Simulation summary

r²SCAN+U predicts that CoFeGe2O6 [No. 15] has a mean combined spin moment of each Co atom and the polarization it induces of 3 μ_B and a mean combined spin moment of each Fe atom and the polarization it induces of 4 μ_B. r²SCAN+U+rVV10 predicts that MnF4 [No. 136] has a mean combined spin moment of each Mn atom and the polarization it induces of 3 μ_B. r²SCAN+U predicts that CaCu(CO3)2 [No. 2] has a mean combined spin moment of each Cu atom and the polarization it induces of 1 μ_B. r²SCAN+U gives AcCoIrO6 [No. 149] a mean combined spin moment of each Ir atom and the polarization it induces of 3 μ_B. r²SCAN gives LaCrO3 [Pm-3m] a mean combined spin moment of each Cr atom and the polarization it induces of 2.91 μ_B. r²SCAN+U+rVV10 gives VOBr2 [Immm] a mean combined spin moment of each V atom and the polarization it induces of 1 μ_B. r²SCAN predicts that RbURuO6 [No. 74] has a mean combined spin moment of each Ru atom and the polarization it induces of 2.46 μ_B. r²SCAN+U predicts that MoO(PO4) [No. 62] has a mean combined spin moment of each Mo atom and the polarization it induces of 1 μ_B. r²SCAN+U+rVV10 gives NiMnCl4 [P2/m] a mean combined spin moment of each Ni atom and the polarization it induces of 2 μ_B and a mean combined spin moment of each Mn atom and the polarization it induces of 5 μ_B. r²SCAN+U predicts that ZnNiSnF6 [No. 149] has a mean combined spin moment of each Ni atom and the polarization it induces of 2 μ_B. r²SCAN gives CaFeCoAs2 [No. 119] a mean combined spin moment of each Fe atom and the polarization it induces of 2.47 μ_B and a mean combined spin moment of each Co atom and the polarization it induces of 1.42 μ_B. r²SCAN gives MnFe3S4 [No. 215] a mean combined spin moment of each Mn atom and the polarization it induces of 3.63 μ_B and a mean combined spin moment of each Fe atom and the polarization it induces of 3.51 μ_B. r²SCAN gives Cs2IrI2Cl4 [I4/mmm] a mean combined spin moment of each Ir atom and the polarization it induces of 1 μ_B. r²SCAN predicts that spinel ZnCr2Se4 has a mean combined spin moment of each Cr atom and the polarization it induces of 3 μ_B. r²SCAN+U gives Y2MgVO6 [C2/m] a mean combined spin moment of each V atom and the polarization it induces of 1 μ_B. r²SCAN gives La2IrO6 [P21/c] a mean combined spin moment of each Ir atom and the polarization it induces of 3 μ_B.